amorphous In-Ga-Zn oxide (In:Ga:Zn = 3:2:1), In atom (neighbours O at 2.05, 2.05, 2.10, 2.10 and 2.50 Å; nearest metal Ga at 3.00 Å; 3.97 Å from the defect) at an O vacancy (charge +1; the missing O was bonded to 3 In and 1 Ga; nearest metals Ga at 1.5 Å, In at 1.9 Å, In at 2.3 Å, In at 2.9 Å and Ga at 3.7 Å)
functional: HSE06 on r²SCAN geometries
remark: a learned potential made the glass; this form is never the stable one in HSE06
s-like net spin within the atom's PAW radius: 0.003 electrons
atomic p spin population (PAW sphere): 0.003 electrons
l = 2 spin population in the atom's PAW augmentation sphere: 0.001 electrons

amorphous InGaZnO4 of low density (4.75 g/cm³), O atom (neighbours Zn at 1.90 Å (which has 3 O), Zn at 1.96 Å (4 O), In at 2.06 Å (3 O); 4.19 Å from the defect) at an O vacancy holding one H (charge 0; as H on metal; the missing O was bonded to 2 In and 1 Zn; nearest metals Zn at 1.7 Å, In at 2.3 Å, In at 2.4 Å, Ga at 3.2 Å and Ga at 3.7 Å)
functional: r2SCAN meta-GGA
remark: a learned potential made the glass; this form is never the stable one in HSE06
s-like net spin within the atom's PAW radius: 0.009 electrons
atomic p spin population (PAW sphere): 0.089 electrons

non-crystalline In-Zn oxide of metal composition In:Zn = 5:1, O atom (neighbours Zn at 1.88 Å (which has 4 O), Zn at 1.97 Å (4 O), In at 2.06 Å (4 O); H at 2.29 Å; 2.29 Å from the defect) with the most spin in its sphere at interstitial H (charge 0; as H on metal; nearest metals Zn at 1.7 Å, In at 2.1 Å, In at 3.0 Å, In at 3.1 Å and In at 3.2 Å)
functional: r2SCAN meta-GGA
remark: a learned potential made the glass; the structure isn't a minimum in HSE06; this form is never the stable one in HSE06
s-like net spin within the atom's PAW radius: 0.006 electrons
atomic p spin population (PAW sphere): 0.270 electrons

amorphous InGaZnO_x (In/Ga/Zn molar ratio 1/3/2), Zn atom (neighbours O at 1.92, 1.94, 1.95 and 2.08 Å; nearest metal Zn at 2.80 Å; 2.45 Å from the defect) at interstitial H (charge 0; as H on metal; nearest metals Zn at 1.9 Å, Zn at 2.5 Å, Ga at 2.5 Å, Zn at 2.7 Å and Ga at 3.0 Å)
functional: r2SCAN meta-GGA
remark: a learned potential made the glass; the structure isn't a minimum in HSE06; this form is never the stable one in HSE06
s-like net spin within the atom's PAW radius: -0.003 electrons
atomic p spin population (PAW sphere): -0.003 electrons
l = 2 spin population in the atom's PAW augmentation sphere: 0.003 electrons

amorphous InGaZnO_x (In/Ga/Zn molar ratio 5/1/3), In atom (neighbours O at 2.03, 2.07, 2.17, 2.23 and 2.25 Å; nearest metal In at 3.01 Å; 2.63 Å from the defect) at an O vacancy (charge +1; the missing O was bonded to 4 In; nearest metals In at 2.0 Å, In at 2.4 Å, In at 2.6 Å, In at 2.6 Å and Zn at 3.3 Å)
functional: LAK on r²SCAN geometries
remark: a learned potential made the glass; it may ionize in a larger cell
s-like net spin within the atom's PAW radius: 0.001 electrons
atomic p spin population (PAW sphere): 0.003 electrons
l = 2 spin population in the atom's PAW augmentation sphere: 0.006 electrons

Ga2O3 with an amorphous structure, Ga atom (neighbours O at 1.82, 1.91 and 1.92 Å; nearest metal Ga at 2.84 Å; 2.06 Å from the defect) with the most spin in its sphere at interstitial H (charge 0; as a hydroxyl; nearest metals Ga at 2.1 Å, Ga at 2.4 Å, Ga at 2.6 Å, Ga at 2.9 Å and Ga at 3.4 Å)
functional: r2SCAN meta-GGA
remark: a learned potential made the glass; this form is never the stable one in HSE06
s-like net spin within the atom's PAW radius: 0.144 electrons
atomic p spin population (PAW sphere): 0.127 electrons
l = 2 spin population in the atom's PAW augmentation sphere: 0.016 electrons

amorphous InGaZnO_x (In/Ga/Zn molar ratio 1/4/1), O atom (neighbours Ga at 1.87 Å (which has 4 O), Ga at 1.90 Å (3 O), In at 2.17 Å (6 O); 3.35 Å from the defect) at an O vacancy holding one H (charge 0; as H on metal; the missing O was bonded to 2 Ga and 1 Zn; nearest metals Ga at 1.7 Å, Ga at 2.0 Å, Zn at 2.2 Å, Ga at 3.3 Å and Ga at 3.3 Å)
functional: r2SCAN meta-GGA
remark: a learned potential made the glass; it may ionize in a larger cell; this form is never the stable one in HSE06
s-like net spin within the atom's PAW radius: 0.011 electrons
atomic p spin population (PAW sphere): 0.062 electrons

amorphous In-Ga-Zn oxide (In:Ga:Zn = 4:2:3), Zn atom (neighbours O at 1.90, 1.90 and 2.07 Å; nearest metal In at 2.89 Å; 2.14 Å from the defect) at an O vacancy (charge +1; the missing O was bonded to 1 In, 1 Ga and 1 Zn; nearest metals In at 1.5 Å, Zn at 2.1 Å, Zn at 2.8 Å, Ga at 3.2 Å and Ga at 3.4 Å)
functional: LAK on r²SCAN geometries
remark: a learned potential made the glass; this form is never the stable one in HSE06
s-like net spin within the atom's PAW radius: 0.011 electrons
atomic p spin population (PAW sphere): 0.020 electrons
l = 2 spin population in the atom's PAW augmentation sphere: 0.013 electrons

amorphous InGaZnO_x (In/Ga/Zn molar ratio 3/1/1), H atom (neighbours In at 1.91 Å (which has 5 O), Ga at 1.95 Å (4 O); nearest O at 1.99 and 2.27 Å) at interstitial H (charge 0; as H on metal; nearest metals In at 1.9 Å, Ga at 2.0 Å, Zn at 2.4 Å, In at 3.5 Å and Zn at 3.6 Å)
functional: HSE06 on r²SCAN geometries
remark: a learned potential made the glass; the structure isn't a minimum in HSE06; this form is never the stable one in HSE06
s-like net spin within the atom's PAW radius: 0.177 electrons

amorphous InGaZnO_x (In/Ga/Zn molar ratio 1/1/4), In atom (neighbours O at 2.08, 2.14, 2.14, 2.15 and 2.21 Å; nearest metal Zn at 3.12 Å; 4.02 Å from the defect) at an O vacancy (charge +1; the missing O was bonded to 1 Ga and 3 Zn; nearest metals Ga at 1.7 Å, Zn at 1.7 Å, Zn at 2.2 Å, Zn at 2.6 Å and Zn at 2.9 Å)
functional: HSE06 on r²SCAN geometries
remark: a learned potential made the glass; this form is never the stable one in HSE06
s-like net spin within the atom's PAW radius: -0.001 electrons
atomic p spin population (PAW sphere): -0.001 electrons
l = 2 spin population in the atom's PAW augmentation sphere: 0.001 electrons

amorphous InGaZnO_x (In/Ga/Zn molar ratio 4/1/1), H atom (neighbours In at 2.20 Å (which has 6 O); nearest O at 2.30 and 2.39 Å) with the most spin in its sphere at interstitial H (charge 0; as H on metal; nearest metals In at 2.2 Å, In at 2.6 Å, Ga at 2.6 Å, In at 2.7 Å and In at 3.0 Å)
functional: LAK on r²SCAN geometries
remark: a learned potential made the glass; the structure isn't a minimum in HSE06; this form is never the stable one in HSE06
s-like net spin within the atom's PAW radius: 0.296 electrons

non-crystalline In-Ga oxide of metal composition In:Ga = 1:5, O atom (neighbours Ga at 1.86 Å (which has 3 O), Ga at 1.86 Å (4 O), Ga at 2.18 Å (4 O); 2.16 Å from the defect) at an O vacancy (charge +1; the missing O was bonded to 3 Ga; nearest metals Ga at 1.2 Å, Ga at 1.8 Å, Ga at 3.3 Å, Ga at 3.6 Å and Ga at 3.6 Å)
functional: HSE06 on r²SCAN geometries
remark: a learned potential made the glass; this form is never the stable one in HSE06
s-like net spin within the atom's PAW radius: 0.026 electrons
atomic p spin population (PAW sphere): 0.085 electrons

amorphous In-Ga-Zn oxide (In:Ga:Zn = 1:2:1), Zn atom (neighbours O at 1.89, 1.92, 1.99 and 2.15 Å; nearest metal In at 2.92 Å; 4.43 Å from the defect) at interstitial H (charge 0; as H on metal; nearest metals Zn at 1.7 Å, Ga at 2.5 Å, Ga at 2.8 Å, Ga at 2.9 Å and In at 2.9 Å)
functional: HSE06 on r²SCAN geometries
remark: a learned potential made the glass; this form is never the stable one in HSE06
s-like net spin within the atom's PAW radius: -0.001 electrons
atomic p spin population (PAW sphere): 0.001 electrons
l = 2 spin population in the atom's PAW augmentation sphere: 0.003 electrons

non-crystalline Ga-Zn oxide of metal composition Ga:Zn = 2:1, O atom (neighbours Zn at 1.93 Å (which has 4 O), Ga at 1.96 Å (4 O), Zn at 2.04 Å (4 O), Zn at 2.19 Å (5 O); 3.26 Å from the defect) at an O vacancy (charge +1; the missing O was bonded to 1 Ga and 2 Zn; nearest metals Zn at 1.5 Å, Ga at 2.0 Å, Zn at 2.8 Å, Ga at 3.0 Å and Zn at 3.1 Å)
functional: r2SCAN meta-GGA
remark: a learned potential made the glass; this form is never the stable one in HSE06
s-like net spin within the atom's PAW radius: 0.004 electrons
atomic p spin population (PAW sphere): 0.057 electrons

amorphous InGaZnO_x (In/Ga/Zn molar ratio 2/3/1), In atom (neighbours O at 2.08, 2.13, 2.14, 2.25, 2.27 and 2.33 Å; nearest metal Ga at 3.18 Å; 4.26 Å from the defect) at an O vacancy holding one H (charge 0; as H on metal; the missing O was bonded to 1 In and 2 Ga; nearest metals In at 1.8 Å, Ga at 1.9 Å, Ga at 2.4 Å, Zn at 2.8 Å and In at 3.0 Å)
functional: HSE06 on r²SCAN geometries
remark: a learned potential made the glass; this form is never the stable one in HSE06
s-like net spin within the atom's PAW radius: 0.002 electrons
atomic p spin population (PAW sphere): 0.001 electrons
l = 2 spin population in the atom's PAW augmentation sphere: 0.001 electrons

amorphous In-Ga-Zn oxide (In:Ga:Zn = 5:1:6), In atom (neighbours O at 2.02, 2.12, 2.14 and 2.39 Å; nearest metal Zn at 2.93 Å; 1.66 Å from the defect) with the most spin in its sphere at an O vacancy (charge +1; the missing O was bonded to 2 In and 2 Zn; nearest metals In at 1.7 Å, In at 2.1 Å, Zn at 2.4 Å, Zn at 2.7 Å and Zn at 2.9 Å)
functional: LAK on r²SCAN geometries
remark: a learned potential made the glass; it may ionize in a larger cell; this form is never the stable one in HSE06
s-like net spin within the atom's PAW radius: 0.111 electrons
atomic p spin population (PAW sphere): 0.082 electrons
l = 2 spin population in the atom's PAW augmentation sphere: 0.001 electrons